DFT results

| Formula | Space group | Functional | Reciprocal of the direction-averaged inverse hole effective mass [m_e] |
|---|---|---|---|
| As2 Ga7 P2 Sb3 | I-4m2, no. 119 | DFT-r2SCAN | 0.104 |
| La1 Rb1 Se2 | P-3m1, no. 164 | mBJ | 0.956 |